Calculated properties

[transition-state theory on RPBE//r²SCAN+rVV10] hydrogen-terminated Si(001)-2×1 surface, reaction GeH3SiH3(g) + H* → SiH3* + GeH4(g) (exchange with a surface group; the molecule's Si atom gives one of its own H atoms to the leaving group, and takes the surface's) at a surface Ge atom next to Si, calculated in a cell of 2.36 square nanometers (remark: not checked against measurements): log10 of the rate of crossing the barrier in s⁻¹ (from the gas at 1 Torr, per free site, 400 °C) = -12.5, log10 of the rate of crossing the barrier in s⁻¹ (from the gas at 1 Torr, per free site, 600 °C) = -9.0, log10 of the rate of crossing the barrier in s⁻¹ (from the gas at 1 Torr, per free site, 800 °C) = -6.7, log10 of the rate of crossing the barrier in s⁻¹ (from the gas at 1 Torr, per free site, 1000 °C) = -5.1
[transition-state theory on HSE06-D3(BJ)//r²SCAN+rVV10 with a ωB97M-V cluster correction] (0001)-oriented α-quartz (SiO₂) with 9.7 × 10¹⁴ geminal surface hydroxyls per cm², etch step (*O)SiCl3 + HCl(g) → *OH + SiCl4(g) (HCl breaking the last Si-O back bond; once the site has reacted with 1 HCl), computational cell spanning 1.44 nm² in the surface plane (remark: r2SCAN+rVV10 missed its lab check on barriers; a higher saddle may lie on the way): log10 of the rate of crossing the barrier in s⁻¹ (from the gas at 1 Torr, per free site, 25 °C) = -32.4, log10 of the rate of crossing the barrier in s⁻¹ (from the gas at 1 Torr, per free site, 250 °C) = -17.7, log10 of the rate of crossing the barrier in s⁻¹ (from the gas at 1 Torr, per free site, 600 °C) = -9.7, log10 of the rate constant of crossing the barrier in s⁻¹ (from the adsorbed state, 25 °C) = -27.9, log10 of the rate constant of crossing the barrier in s⁻¹ (from the adsorbed state, 250 °C) = -11.0, log10 of the rate constant of crossing the barrier in s⁻¹ (from the adsorbed state, 600 °C) = -2.0
[transition-state theory on r²SCAN+rVV10] F-terminated Ge(100)-(2×1) (one F per dimer atom), etch step (*Ge)2(*GeF)GeF + H2O(g) → (*Ge)2(*GeF)Ge(OH) + HF(g) (H2O replacing F), computational cell spanning 1.28 nm² in the surface plane (remark: this method missed its lab check on barriers; the products lie above the transition state): log10 of the rate of crossing the barrier in s⁻¹ (from the gas at 1 Torr, per free site, 250 °C) = 2.2, log10 of the rate of crossing the barrier in s⁻¹ (from the gas at 1 Torr, per free site, 600 °C) = 2.1, log10 of the rate constant of crossing the barrier in s⁻¹ (from the adsorbed state, 25 °C) = 0.9, log10 of the rate constant of crossing the barrier in s⁻¹ (from the adsorbed state, 250 °C) = 5.6, log10 of the rate constant of crossing the barrier in s⁻¹ (from the adsorbed state, 600 °C) = 8.0
[transition-state theory on rev-vdW-DF2//r²SCAN+rVV10] clean (100) surface of nickel, etch step SF6(g) → 2 F (each on 2 Ni) + SF4 (on 2 Ni), where the SF4 is held only through its F, with no bond from its S to the surface (SF6 breaking its S-F bond), simulation cell with a 0.96 nm² cross-section parallel to the surface (remark: not checked against measurements): log10 of the rate of crossing the barrier in s⁻¹ (from the gas at 1 Torr, per free site, 25 °C) = 4.1, log10 of the rate of crossing the barrier in s⁻¹ (from the gas at 1 Torr, per free site, 250 °C) = 4.2, log10 of the rate of crossing the barrier in s⁻¹ (from the gas at 1 Torr, per free site, 600 °C) = 4.5
[transition-state theory on r²SCAN+rVV10] 4H-SiC(0001), with one OH on each top Si atom, reaction O-H* + InMe3 → O-InMe2* + CH4 (first ligand exchange), calculated in a cell of 0.98 square nanometers (remark: this method missed its lab check on barriers; on the hexagonally stacked one of this polytype's two terraces): log10 of the rate of crossing the barrier in s⁻¹ (from the gas at 1 Torr, per free site, 100 °C) = 2.1, log10 of the rate of crossing the barrier in s⁻¹ (from the gas at 1 Torr, per free site, 200 °C) = 1.6, log10 of the rate of crossing the barrier in s⁻¹ (from the gas at 1 Torr, per free site, 300 °C) = 1.2, log10 of the rate of crossing the barrier in s⁻¹ (from the gas at 1 Torr, per free site, 400 °C) = 1.0, log10 of the rate constant of crossing the barrier in s⁻¹ (from the adsorbed state, 100 °C) = 6.7, log10 of the rate constant of crossing the barrier in s⁻¹ (from the adsorbed state, 200 °C) = 7.9
[transition-state theory on r²SCAN+rVV10] F-terminated m-HfO₂(1̄11) (18.3 F nm⁻²), ligand transfer F* + B(OCH3)3 → OCH3* + BF(OCH3)2, which hands OCH3 to a top Hf atom (originally bonded to 5 F and 3 O), simulation cell with a 1.31 nm² cross-section parallel to the surface (remark: this method missed its lab check on barriers; a higher saddle may lie on the way; the barrier may be largely the molecule's release from another site; the starting site has a lower form; the surface is metastable, as it has a lower form): log10 of the rate of crossing the barrier in s⁻¹ (from the gas at 1 Torr, per free site, 150 °C) = -1.3, log10 of the rate of crossing the barrier in s⁻¹ (from the gas at 1 Torr, per free site, 250 °C) = -1.2, log10 of the rate of crossing the barrier in s⁻¹ (from the gas at 1 Torr, per free site, 350 °C) = -1.0, log10 of the rate constant of crossing the barrier in s⁻¹ (from the adsorbed state, 150 °C) = 2.5, log10 of the rate constant of crossing the barrier in s⁻¹ (from the adsorbed state, 250 °C) = 4.6, log10 of the rate constant of crossing the barrier in s⁻¹ (from the adsorbed state, 350 °C) = 6.1
[transition-state theory on HSE06-D3(BJ)//r²SCAN+rVV10 with a CCSD(T) cluster correction] β-Si3N4(0001) with 6.0 Si-H and 6.0 NH per nm², etch step (*N)2(*NH)SiH + HCl(g) → (*N)2(*NH)SiCl + H2(g) (HCl replacing H), 1.50 nm² cell (remark: r2SCAN+rVV10 missed its lab check on barriers): log10 of the rate of crossing the barrier in s⁻¹ (from the gas at 1 Torr, per free site, 25 °C) = -21.6, log10 of the rate of crossing the barrier in s⁻¹ (from the gas at 1 Torr, per free site, 250 °C) = -11.1, log10 of the rate of crossing the barrier in s⁻¹ (from the gas at 1 Torr, per free site, 600 °C) = -5.4, log10 of the rate constant of crossing the barrier in s⁻¹ (from the adsorbed state, 25 °C) = -15.7, log10 of the rate constant of crossing the barrier in s⁻¹ (from the adsorbed state, 250 °C) = -3.7
[transition-state theory on rev-vdW-DF2//r²SCAN+rVV10] H-covered Ge(001)-2×1, reaction SiH3CH3(g) + H* → SiH2CH3* + H2(g) (exchange with a surface group; the two bonds swap partners) at a surface Sn atom next to Ge, 2.56 nm² cell (remark: not checked against measurements; a lower path may exist): log10 of the rate of crossing the barrier in s⁻¹ (from the gas at 1 Torr, per free site, 300 °C) = -12.9, log10 of the rate of crossing the barrier in s⁻¹ (from the gas at 1 Torr, per free site, 400 °C) = -10.6, log10 of the rate of crossing the barrier in s⁻¹ (from the gas at 1 Torr, per free site, 500 °C) = -8.8, log10 of the rate constant of crossing the barrier in s⁻¹ (from the adsorbed state, 300 °C) = -4.5, log10 of the rate constant of crossing the barrier in s⁻¹ (from the adsorbed state, 400 °C) = -2.0, log10 of the rate constant of crossing the barrier in s⁻¹ (from the adsorbed state, 500 °C) = -0.1
[transition-state theory on RPBE//r²SCAN+rVV10] diamond(001)-(2×1):H, reaction NH2(g) + H* → NH3(g) (abstraction by a radical) at a surface C atom, cell cross-section 1.01 nm² parallel to the surface (remark: r2SCAN+rVV10 missed its lab check on barriers): log10 of the rate of crossing the barrier in s⁻¹ (from the gas at 1 Torr, per free site, 700 °C) = 2.4, log10 of the rate of crossing the barrier in s⁻¹ (from the gas at 1 Torr, per free site, 900 °C) = 2.7, log10 of the rate of crossing the barrier in s⁻¹ (from the gas at 1 Torr, per free site, 1100 °C) = 3.0
[transition-state theory on RPBE//r²SCAN+rVV10] hydroxyl-covered α-Al₂O₃(0001) surface bearing 15.3 bridging OH groups nm⁻², reaction O-H* + VCl4 → O-VCl3* + HCl (first ligand exchange), cell cross-section 1.37 nm² parallel to the surface (remark: r2SCAN+rVV10 missed its lab check on barriers; other bonds change too): log10 of the rate of crossing the barrier in s⁻¹ (from the gas at 1 Torr, per free site, 400 °C) = -8.6, log10 of the rate constant of crossing the barrier in s⁻¹ (from the adsorbed state, 100 °C) = -5.4, log10 of the rate constant of crossing the barrier in s⁻¹ (from the adsorbed state, 200 °C) = -1.5, log10 of the rate constant of crossing the barrier in s⁻¹ (from the adsorbed state, 300 °C) = 1.0, log10 of the rate constant of crossing the barrier in s⁻¹ (from the adsorbed state, 400 °C) = 2.8
[transition-state theory on rev-vdW-DF2//r²SCAN+rVV10] adsorbate-free Cu(111), reaction SiCl4 → SiCl3* + Cl* (dissociative adsorption), cell cross-section 0.88 nm² parallel to the surface (remark: r2SCAN+rVV10 missed its lab check on barriers): log10 of the rate of crossing the barrier in s⁻¹ (from the gas at 1 Torr, per free site, 100 °C) = -4.6, log10 of the rate of crossing the barrier in s⁻¹ (from the gas at 1 Torr, per free site, 200 °C) = -3.2, log10 of the rate of crossing the barrier in s⁻¹ (from the gas at 1 Torr, per free site, 300 °C) = -2.2, log10 of the rate of crossing the barrier in s⁻¹ (from the gas at 1 Torr, per free site, 400 °C) = -1.4, log10 of the rate constant of crossing the barrier in s⁻¹ (from the adsorbed state, 100 °C) = 2.1, log10 of the rate constant of crossing the barrier in s⁻¹ (from the adsorbed state, 200 °C) = 4.4
[transition-state theory on r²SCAN+rVV10] Si(111), with one H on each top Si atom, etch step (*Si)GeH2(OH) + H(g) → *Si• + GeH3(OH)(g) (H• breaking the last Ge-Si back bond, from the Ge side), 1.15 nm² cell (remark: this method missed its lab check on barriers; a lower path may exist; for an etchant aimed at that atom, though a free one may go elsewhere; semilocal DFT tends to lower or remove radicals' barriers): log10 of the rate of crossing the barrier in s⁻¹ (from the gas at 1 Torr, per free site, 25 °C) = 5.6, log10 of the rate of crossing the barrier in s⁻¹ (from the gas at 1 Torr, per free site, 250 °C) = 5.5, log10 of the rate of crossing the barrier in s⁻¹ (from the gas at 1 Torr, per free site, 600 °C) = 5.4